Simulation summary

With r2SCAN+rVV10, we obtain for the reaction CH3(g) + H* → CH4(g) (abstraction by a radical) at a surface N adatom on H-passivated AlN(0001) (2×2) surface with N adatoms (1.00 nm² simulation cell) a d(C–H) at the TS (bond formed) of 1.24 angstrom, a TS bond length of the N–H bond that is cleaved of 1.35 angstrom and a lower bound on the TS imaginary frequency of 1025 cm-1. Calculations on a nearest-neighbor C_Si–Cuᵢ pair in alpha-quartz silica in P3₂21 (charge 0, C1 symmetry, local vibrational mode: the highest of 3, mainly a stretch of O-C) with RPBE at r2SCAN's lattice (remark: its lab check passed, but had no case like this) yield a harmonic vibrational wavenumber of 1374 cm-1. With r2SCAN ΔSCF on r2SCAN+rVV10 geometries, we obtain for a C atom (bonded to H, 2 C and Ru; one of 4 alike) of intact adsorbed (2,4-dimethylpentadienyl)(ethylcyclopentadienyl)ruthenium on pristine W(110) (0.88 nm⁻² coverage) (remark: its lab check passed, but had no case like this; partly dissociated, with a bond stretched by over 18%; a charge-transfer final state, so the main line may lie higher) a C 1s core-level binding energy relative to E_F (calibrated against one experimental peak) of 284.51 eV. With DFT-PBEsol, we obtain for Co diffusion along the Σ7 (21-30)[0001] symmetric tilt grain boundary in hcp Ru (remark: the same calculation in r2SCAN missed its lab check) an activation energy for diffusion along [4-510] (including any defect formation energy) of 4.05 eV. Calculations on adsorbed (CH₃)₂NNH₂ on Pt(111) with detailed balance with unit sticking on r2SCAN+rVV10//rev-vdW-DF2 (remark: the same calculation in rev-vdW-DF2 missed its lab check on binding energies) yield a log10 k_des (s⁻¹) at 200 °C of -3.1, a log10 k_des (s⁻¹) at 300 °C of 0.4 and a log10 k_des (s⁻¹) at 400 °C of 2.8. With HISS, we obtain for the F-decorated V_O near the interface of SiO₂ on the polar faces of 4H-polytype SiC (0.7 Å into a-SiO₂ from interface 2, SiO₂/4H-SiC(000-1) (C face)) (remark: one site in one model; its depth differs with its charge; the same calculation in HSE06 missed its lab check) a position of the 0/-1 charge transition level relative to the valence-band maximum of 4H-SiC of 2.22 eV. With DFT (r2SCAN), we obtain for an O atom (bonded to 3 In and 1 Ga; 3.36 Å from the defect) at interstitial H (charge -1; as a hydroxyl; nearest metals In at 2.4 Å, Ga at 2.5 Å, In at 2.8 Å, In at 2.8 Å and In at 3.2 Å) in amorphous In-Ga-Zn oxide (In:Ga:Zn = 2:1:1) (remark: not checked against measurements; a learned potential made the glass; it may ionize in a larger cell; metals trap two of the electrons, and in HSE06 such forms are almost never as stable as charge +1; includes a lasting rearrangement of the glass; without the cell's charged background, about 0.2 eV higher per unit of positive charge; with the core hole its sign may differ) an initial-state ΔBE(O 1s) vs. the O mean in the defect-free film of 0.15 eV and an O 1s BE shift (initial state only, same atom, defective minus pristine) of 0.16 eV. Calculations on the reaction Zr-O + NH3 → Zr-NH2 + H-O of one molecule with one Zr-O bond in amorphous ZrSiO4 (at one 1.98 Å bond picked for a low transition state, with the attacked Zr bonded to 6 O, and the leaving O to 2 Zr at an angle of 103° to the bond) with r2SCAN+rVV10 (remark: a learned potential made the glass; other bonds change too; the attacked bond doesn't fully break) yield a transition-state ΔZPE with respect to the free molecule and the bare glass of -0.04 eV and a change in zero-point energy on reaction (from the free molecule and the empty glass) of 0.03 eV. With transition-state theory on r2SCAN+rVV10, we obtain for the reaction Ti-O + NH3 → Ti-NH2 + H-O of one molecule with one Ti-O bond in SrTiO₃ (amorphous) (at one 1.98 Å bond picked for a low transition state and for a low product, with the attacked Ti bonded to 5 O, and the leaving O to 3 Ti and 1 Sr at angles of 96°, 107° and 156° to the bond) (remark: not checked against measurements; a learned potential made the glass; other bonds change too; the attacked bond doesn't fully break; no tunnelling or back reaction) a log₁₀ A (pre-exponential factor A in s⁻¹, with zero-point correction, 25 °C) of 15.1, a log₁₀ A (pre-exponential factor A in s⁻¹, with zero-point correction, 400 °C) of 14.0 and a log₁₀ A (pre-exponential factor A in s⁻¹, with zero-point correction, 900 °C) of 13.8. Calculations on a lone Ir adatom at a square-microfaceted A step on Ti(0001) with transition-state theory on PBEsol (remark: the same calculation in r2SCAN+rVV10 missed its lab check on barriers; the adatom is metastable, as it's lower once it enters or rearranges the surface; the program warned about an electronic state) yield a Γ_hop per path for step descent at 25 °C of 79 s⁻¹, a Γ_hop per path for step descent at 100 °C of 9400 s⁻¹, a Γ_hop per path for step descent at 250 °C of 2.2e+06 s⁻¹ and a Γ_hop per path for step descent at 400 °C of 4.4e+07 s⁻¹. With DFT (r2SCAN), we obtain for a freestanding 1.16 nm thick membrane with (110) surface orientation, made of tetragonal ditantalum silicide in I4/mcm (11 atomic planes, both surfaces ending in Ta 0.75 Å above the adjacent Si plane as cut) (remark: not checked against measurements) an energy ΔE above the bulk crystal at T = 0 K with diamond-phase Si as the reservoir for atoms in excess of stoichiometry of 0.359 eV atom⁻¹ and an excess energy normalized by nominal surface area (T = 0 K, extra atoms referred to diamond-phase Si) of 2.09 J m⁻². With r2SCAN+rVV10, we obtain for Pᵢ in triclinic ordered GeSe₀.₇₅S₀.₂₅ in P-1 (alloy with an ordered atomic arrangement) (remark: the spin is unsure; a lower state may be missing) an unpaired-spin count for q = +3 of 0.0, an unpaired-spin count for q = +2 of 1, an unpaired-spin count for q = -1 of 0.0 and a μ_P in the PAW sphere at defect charge state q = +2 of 0.15 Bohr magnetons. With DFT-PBEsol, we obtain for Co in P63/mmc (in tension along [10-11], other stresses relaxed) a deformation energy ΔE at 1% strain in tension of 1.0 meV atom⁻¹, a deformation energy ΔE at 2.5% strain in tension of 5.9 meV atom⁻¹, a deformation energy ΔE at 5% strain in tension of 22.5 meV atom⁻¹, a deformation energy ΔE at 6.2% strain in tension of 34.1 meV atom⁻¹, a deformation energy ΔE at 7.5% strain in tension of 47.4 meV atom⁻¹ and a deformation energy ΔE at 8.1% strain in tension of 54.2 meV atom⁻¹. Calculations on a nearest-neighbor Ta_Hf–Y_Hf pair in orthorhombic hafnia in Pca2₁ (charge +1, spin 1/2, about C1 symmetry, nucleus: O with 2 Hf at 2.11 to 2.15 Å, 1 Y at 2.37 Å and 1 O at 2.38 Å, with the most spin) with PBEsol on HSE06 geometries (remark: the electron may be partly the host's own) yield an isotropic part of the ¹⁷O hyperfine tensor of -24.2 MHz, a ¹⁷O dipolar hyperfine coupling T (A∥ = a_iso + 2T) of -70.0 MHz, a ¹⁷O NQCC of -6.98 MHz and an atomic spin population (Voronoi partitioning) of 0.462 electrons. Calculations on the reaction C2H2(g) → C2H2* (addition to dangling bonds; one C atom bonds to each site) at two neighbouring rebonded atoms at a step's foot (bare Si and bare Si) on clean, stepped (001) surface of silicon (2×1, SB steps, rebonded edge) (4.73 nm² simulation cell) with HSE06-D3(BJ)//r2SCAN+rVV10 (remark: not checked against measurements; a structure isn't fully relaxed; the steps were kept buckled, though a level form with spins is lower in some methods; the surface has already gained unpaired spins) yield a reactant adsorption energy (negative if bound) of -3.10 eV. Calculations on the reaction Zn-O + H2S → Zn-SH + H-O of one molecule with one Zn-O bond in InGaZnO₄ (amorphous) (at one 2 Å bond picked for a low transition state, with the attacked Zn bonded to 4 O, and the leaving O to 1 Ga, 2 Zn and 1 In at angles of 111°, 120° and 122° to the bond) with rev-vdW-DF2 on r2SCAN+rVV10 geometries (remark: not checked against measurements; a learned potential made the glass; other bonds change too; the search is unsure in glasses with a metal) yield an energy of the unreacted molecule adjacent to the bond vs. the isolated molecule and guest-free glass of 1.87 eV. With PBE0-D4//rev-vdW-DF2, we obtain for solid Na(C10H20O5)(hfac) (C10H20O5 has SMILES C1COCCOCCOCCOCCO1) (molecular crystal, space group P-1, 2 formula units per primitive cell, an ordered model of a disordered crystal) (remark: the same calculation in rev-vdW-DF2 missed its lab check on differences between like compounds) a vibrationless sublimation energy Δ_subE at 0 K of 123.7 kJ/mol, a ΔH_subl at T = 298 K of 117.3 kJ/mol and a DFT-D4 dispersion term in the electronic sublimation energy of 122.3 kJ/mol. Calculations on the gas-phase oxidative addition Rh(Me-amd)(CO) + PH3 → RhH(Me-amd)(PH2)(CO) (Me-amd: N,N'-dimethylacetamidinate) with PBE0-D3(BJ)//ωB97X-D3(BJ) (remark: the same calculation in ωB97M-V missed its lab check on transition metals' reaction enthalpies; the bond is only partly broken in the product) yield a 298 K reaction enthalpy of -136.8 kJ/mol. With DFT-PBEsol, we obtain for N_O in wurtzite zinc oxide (electrically neutral, paramagnetic with 1 unpaired e⁻) a N–Zn interatomic distance (3 closest Zn neighbours) of 1.93 angstrom and a d(N–Zn) for the 4th nearest Zn atom of 1.94 angstrom. Calculations on the ligand transfer O* + SF4 → O-SF3* + F*, which hands F to a top Al atom (originally bonded to 3 O) on pristine amorphous Al₂O₃ surface (in-plane supercell area: 1.11 nm2) with rev-vdW-DF2//r2SCAN+rVV10 (remark: not checked against measurements; one patch of a glass that a learned potential made) yield a reaction energy from the separated reactants to the product of -2.09 eV. Calculations on the reaction Al(CH2CHCH2)Cl2* → Al(CH2CHCH2)Cl* + Cl* on NiAl(100) with non-spin-polarized r2SCAN+rVV10//rev-vdW-DF2 (remark: the same calculation in rev-vdW-DF2 missed its lab check; these minima needn't be the lowest) yield an E_a (forward, from the last local minimum before the TS) of 0.035 eV and a reverse activation barrier from the local minimum immediately after the transition state of 0.061 eV. With harmonic transition-state theory on optB88-vdW//rev-vdW-DF2, we obtain for H₂O* + F* → HF* + OH* on Ir(100) (remark: the same calculation in rev-vdW-DF2 missed its lab check on barriers; a lower minimum lies just before the saddle) a base-10 logarithm of the per-site forward rate constant in s⁻¹ at 200 °C and unit coverages of 13.0, a base-10 logarithm of the per-site forward rate constant in s⁻¹ at 300 °C and unit coverages of 12.8 and a base-10 logarithm of the per-site forward rate constant in s⁻¹ at 400 °C and unit coverages of 12.5. With DFT-PBEsol, we obtain for polar Pca2₁ ZrO₂ containing Sr on 6.25% of cation sites together with compensating O-site vacancies on 3.12% of O sites (in-plane lattice fixed to the polar phase's (001) plane at -2% biaxial strain, most stable orientation of this phase, one Zr₃₀Sr₂O₆₂ special quasirandom structure) (remark: not checked against measurements) a relative energy with respect to the ferroelectric Pca2_1 film of -22.8 meV per formula unit. Calculations on a shorted capacitor of wurtzite Al0.67Sc0.33N (0001) on Pt(111) and under Zr-ended ZrN(111) (8 cation planes thick, ordered alloy with zigzag chains of the rarer cation, fcc Pt and rock-salt ZrN strained to fit the film, abrupt single-domain model, polarized toward the top interface, planes counted from the interface that the polarization points away from) with r2SCAN+rVV10 (remark: not checked against measurements) yield a mean Bader charge per cation in cation plane 1 of 2.23 e, a mean Bader charge per cation in cation plane 2 of 2.23 e, a mean Bader charge per cation in cation plane 3 of 2.23 e, a mean Bader charge per cation in cation plane 4 of 2.23 e, a mean Bader charge per cation in cation plane 5 of 2.24 e and a mean Bader charge per cation in cation plane 6 of 2.23 e.